Computed values

| formula | space group | system | functional | remark | nearest-neighbor S–Si distance [angstrom] | bond-stretching force constant k between S and its nearest Si neighbor [eV/Å²] | separation of sulfur from its 2nd nearest neighbouring silicon atom [angstrom] | S–Si stretching force constant for the 2nd nearest Si atom [eV/Å²] | 3rd shortest S–Si interatomic distance [angstrom] | S–Si stretching force constant for the 3rd nearest Si atom [eV/Å²] |
|---|---|---|---|---|---|---|---|---|---|---|
| β-Si3N4 | P63/m | substitutional S on the N site, N(2c) site on the C3 axis, defect charge -1 | hybrid DFT (HSE06) | its small supercell probably lowers the symmetry | 2.04 | 17.0 | 2.05 | 16.0 | 3.08 | 0.8 |